1. glassy CaMgSi$_2$O$_6$, reaction Ca-O + H2 → Ca-H + H-O of one molecule with one Ca-O bond, at one 2.47 Å bond picked as typical, with the attacked Ca bonded to 5 O, and the leaving O to 1 Si, 2 Mg and 1 Ca at angles of 92°, 97° and 117° to the bond, in the product: r2SCAN+rVV10 (remark: a learned potential made the glass; other bonds change too) net Bader charge of the calcium atom under attack 1.64 e, QTAIM charge of the leaving O atom -1.54 e, Bader charge q of the attacking H from the incoming molecule -0.69 e, Bader effective charge of the H atom that undergoes transfer 0.66 e